First-principles data

DFT (LDA) gives Al2GaYN4 (P3m1, no. 156) (in the InGaAl2N4 lattice) a computed lowest direct band-gap energy E_dir of 2.639 eV. DFT (LDA) predicts that CoBiO3 (R3c, no. 161) ((0001) in-plane biaxial strain of -2%) (remark: doubtful: the average over energy may be far from the value at the Fermi level itself, and can even change the other way) has an electronic DOS in a window of about ±0.2 eV centered on the Fermi energy of 0.363 states/eV per atom. DFT-r2SCAN predicts that C15 LuRh2 (Fd-3m) has an electronic DOS in a window of about ±0.2 eV centered on the Fermi energy of 0.547 states/eV per atom. DFT-HSE06 predicts that LaSrNaTeO6 (F-43m, no. 216) has a computed lowest direct band-gap energy E_dir of 5.122 eV.